Simulation summary

[r²SCAN] rhombohedral Al4Zr2C5 (R-3m, No. 166): net magnetic moment μ = 0.00 μB per atom
[r²SCAN] monoclinic Mo7V2Cu2S18 (C2/m, No. 12): net magnetic moment μ = 0.00 μB per atom
[r2SCAN+rVV10] Ta14W14O76Te (R3): net magnetic moment μ = 0.00 μB per atom
[r2SCAN+rVV10] BaN2 (I4/mmm): net magnetic moment μ = 0.00 μB per atom
[r2SCAN+rVV10] monoclinic Sn8Zn5Hg3P16 (C2, No. 5): net magnetic moment μ = 0.00 μB per atom
[r2SCAN+rVV10] ZnSn2Sb (I-42d): net magnetic moment μ = 0.00 μB per atom
[r2SCAN+rVV10] trigonal AcO (P3m1, No. 156): net magnetic moment μ = 0.01 μB per atom
[r2SCAN+rVV10] hexagonal Pd12Y2P7 (P-6, No. 174): net magnetic moment μ = 0.00 μB per atom